According to RPBE + transition-state theory with a kT/h prefactor, an O dangling bond (backed by two Hf) near the interface of amorphous HfO<sub>2</sub> on monolayer WSe<sub>2</sub> (1.2 Å into the amorphous HfO2 from interface 2, total charge 0, reaction: O-H + H′2 → O-H′ + HH′) (remark: one path at one site in one model; an end point may not be fully relaxed; more than one step, with one saddle converged; not checked against measurements) has a log10 of the zero-point-corrected forward rate per second (at 125 °C) of 1.5, a log10 of the zero-point-corrected forward rate per second (at 400 °C) of 6.4, a log10 of the zero-point-corrected reverse rate per second (at 125 °C) of 1.5 and a log10 of the zero-point-corrected reverse rate per second (at 400 °C) of 6.4.
At the HISS + transition-state theory with a kT/h prefactor level, an O vacancy near the interface of SiO<sub>2</sub>-on-Si(001) (structure model 3) (0.1 Å into the amorphous SiO2 from interface 1, total charge +1, reaction: Si-H-Si → Si-Si + H on a nearby anion) (remark: one path at one site in one model; more than one step, with one saddle converged; not checked against measurements) shows a log10 of the zero-point-corrected forward rate per second (at 125 °C) of -12.3, a log10 of the zero-point-corrected forward rate per second (at 400 °C) of -1.8, a log10 of the zero-point-corrected reverse rate per second (at 125 °C) of -1.4 and a log10 of the zero-point-corrected reverse rate per second (at 400 °C) of 4.7.